Computed values

1. MnFe3P2 (Pm): r²SCAN orbital-resolved DOS at E_F for Mn 3d (eV⁻¹ per Mn atom) 0.41, orbital-resolved DOS at E_F for Fe 3d (eV⁻¹ per Fe atom) 0.59, orbital-resolved DOS at E_F for P 3p (eV⁻¹ per P atom) 0.20